- La2Zn3In2 [C2/m]: r²SCAN Re(ε) at 633 nm -1.2, Im(ε) at 633 nm 24
- Zn$_3$V$_2$TeO$_{10}$ [P2$_1$/c, monoclinic]: r²SCAN distance between the nearest vanadium and oxygen atoms 1.66 Å, distance between the nearest tellurium and oxygen atoms 1.88 Å, distance between the nearest zinc and oxygen atoms 1.89 Å
- PbLa$_2$I$_2$ [P$\bar{3}$m1, trigonal]: r²SCAN+rVV10 valence-band hole effective mass within the ab plane 1.1 m_0, hole effective mass along [001] 15 m_0
- D019 Fe$_3$Ge: r²SCAN average QTAIM atomic volume of Fe 11.2 Å³, average QTAIM atomic volume of Ge 15.3 Å³
- PH$_4$At [P4/nmm, tetragonal]: r²SCAN+rVV10 shifted to the HSE06 gap absorption threshold for vertical transitions at α = 1 μm⁻¹ 4.13 eV, theoretical absorption onset relative to the band gap 0.03 eV, absorption threshold for vertical transitions at α = 10 μm⁻¹ 4.33 eV, direct absorption coefficient at 589 nm 0.00 per μm, ideal PCE at 0.5 μm absorber thickness (direct transitions only) 0.0 %
- Tl5BiSe4 [C2/m]: r²SCAN+rVV10 splitting of the top two valence bands 0.33 eV
- Zn2In2Bi [P4/mbm]: r²SCAN average QTAIM atomic volume of Zn 18.2 Å³, average QTAIM atomic volume of In 24.7 Å³, average QTAIM atomic volume of Bi 30.8 Å³
- Li$_2$SnGeBr$_6$ [R3, rhombohedral]: r²SCAN+rVV10 theoretical energy gap 3.1 eV
- BaCu(PO4)Cl [P212121]: HSE06 theoretical energy gap 3.5 eV
- Pb6SeS5 [C2/m]: r²SCAN+rVV10 number of 6s electrons per lead atom in filled states 1.9, lead 6s band centre (filled states only, valence band top at zero) -7.48 eV, number of 6p electrons per lead atom in filled states 1.5, number of 4p electrons per selenium atom in filled states 4.6, selenium 4p band centre (filled states only, valence band top at zero) -2.57 eV, number of 3p electrons per sulfur atom in filled states 4.7
- ULi2Se3 [C2/m]: r²SCAN U 6d PDOS at E$_F$ (states/eV/U atom) 0.059, U 5f PDOS at E$_F$ (states/eV/U atom) 0.81, Se 4p PDOS at E$_F$ (states/eV/Se atom) 0.038
- Rh$_2$ZrAl [I4/mmm, tetragonal]: r²SCAN ω$_p$ 4.62 eV, RMS Fermi velocity 6.63 ×10⁵ m/s, figure of merit ρ$_{0λ}$ 15.6 ×10⁻¹⁶ Ω m², minimum plasma frequency 1.84 eV, largest principal value of ω$_p$ 7.57 eV, resistivity–mean free path product along the best axis 6.00 ×10⁻¹⁶ Ω m²
- CsRbPuO$_3$ [C2/c, monoclinic]: r²SCAN+U number of 5p electrons per cesium atom in filled states 5.9, cesium 5p band centre (filled states only, valence band top at zero) -8.33 eV, number of 4p electrons per rubidium atom in filled states 6.0, rubidium 4p band centre (filled states only, valence band top at zero) -11.65 eV, number of 6d electrons per plutonium atom in filled states 1.6, plutonium 6d band centre (filled states only, valence band top at zero) -3.02 eV
- Ba$_2$AlSbTe$_5$ [Pnma, orthorhombic]: HSE06 theoretical direct band gap 2.04 eV, theoretical band gap with SOC 1.89 eV, theoretical min. direct gap (incl. SOC) 1.90 eV
- Zr(O$_2$)(SO$_4$) [Pnma, orthorhombic]: r²SCAN band gap pressure coefficient 50.4 meV/GPa, theoretical band-gap deformation potential dE_g/d ln V -3.52 eV, theoretical logarithmic volume derivative of the minimum direct bandgap -3.52 eV, bulk modulus −V(∂P/∂V) 69.8 GPa
- Ti$_4$NbNi$_5$Sn$_5$ [R3m, rhombohedral]: r²SCAN C$_{11}$ 240 GPa, C$_{12}$ 89.4 GPa, C$_{13}$ 92.6 GPa, C$_{33}$ 237 GPa, C$_{44}$ 78.9 GPa, C$_{14}$ 4.6 GPa